Calculated properties

When the band of the rock of NH2 bonded to Si (one mode per cell) at the reacting site after the step NH3(g) → NH2* + H* (at two bonded surface atoms (bare Si and bare Si)) on (110)-oriented silicon with hydrogen surface termination outside the reaction site (1.3 nm² cell) is calculated with r2SCAN+rVV10 (remark: the product may have lower forms), the ν̃_harm is 838 1/cm and the harmonic vibrational frequency upon H-to-D isotopic substitution is 647 1/cm.
When the band of the antisymmetric Mo-Cl stretch of Cl bonded to Mo (one mode per cell) at the reacting site after the step O-MoCl4* + H2O → O-MoCl3(OH)* + HCl (earlier: MoCl5 binds at O-H and loses Cl as HCl) on α-cristobalite SiO₂(101) slab bearing 4.9 single silanols (≡Si-OH) per square nanometer of surface (1.6 nm² cell) is calculated with r2SCAN+rVV10 (remark: such values missed their lab check in r2SCAN+rVV10; the product may have lower forms; less sure, as it couples to atoms that were held), the ν̃_harm is 385 1/cm and the harmonic vibrational frequency upon H-to-D isotopic substitution is 391 1/cm.